crystal  symmetry  system  method  remark  formation energy [eV/atom]
trigonal CN5Ta2W4  P3m1, #156  -  SevenNet-0 (machine-learned potential)  -  -0.4
monoclinic Ge6S3Se2Te  Cm, #8  -  MACE-MPA-0 (machine-learned potential)  -  -0.2
orthorhombic Se2Ta  Cmce, #64  2D form, 1 ML  rVV10  -  -0.6
monoclinic In5Pt  P21/m, #11  -  DFT-r2SCAN  -  -0.3
tetragonal Ta3Te2  I4/mmm, #139  -  rVV10  -  -0.2
monoclinic K2LiNaO4Pb  Cm, #8  -  SevenNet-l3i5 (machine-learned potential)  -  -1.3
trigonal RhRu  P-3m1, #164  -  vdW-DF2  doubtful: it includes the strain energy of another functional's geometry  0.1
tetragonal IrLaPtSi2  P4/nmm, #129  -  PET-OMAD-S (machine-learned potential)  -  -1.1
tetragonal Ba2CuZn7  P-4m2, #115  -  DFT-r2SCAN  -  -0.2
tetragonal CP2Zn  I-42d, #122  -  DFT-PBEsol  -  0.6
tetragonal Ba3In2O4S2  I4/mmm, #139  -  r2SCAN+D3(BJ)-ATM  -  -2.2
orthorhombic Cu2InNi  Cmcm, #63  -  DFT-PBEsol  -  -0.1
monoclinic AsFr8Hg2P3  Pm, #6  -  r2SCAN+D4+SOC  doubtful: it includes the strain energy of another functional's geometry  -0.5
tetragonal Cu2InLu2  P4/mbm, #127  -  r2SCAN+SOC  doubtful: it includes the strain energy of another functional's geometry  -0.4
orthorhombic ordered Cd0.5Zn0.5O  Cmc21, #36  -  DFT-PBEsol  -  -1.2
monoclinic Bi2Cd3MgSb2Sr2  Cm, #8  -  AM05  doubtful: it includes the strain energy of another functional's geometry  -0.5
trigonal Cr2Mn3V4  P-3m1, #164  -  DFT-HSE06  doubtful: it includes the strain energy of another functional's geometry  0.6
FrRbMnF6  F-43m  -  DFT-PBEsol  -  -2.7
hexagonal CHf2Si  P63/mmc, #194  -  DFT-PBEsol  -  -0.9
monoclinic BaIrO4  C2/c, #15  -  DFT-PBEsol  -  -1.5
monoclinic Ge4Sn3  C2/m, #12  -  DFT-PBEsol  -  0.0
V2CAs2  R-3m  sheet, 1 layer  r2SCAN+rVV10  doubtful: it includes the strain energy of another functional's geometry  -0.4
monoclinic AlGaMgSe2Te2  C2, #5  -  DFT (LDA)  -  -0.7
monoclinic Co3Cu2NiW2  C2, #5  -  DFT-PBEsol  -  0.1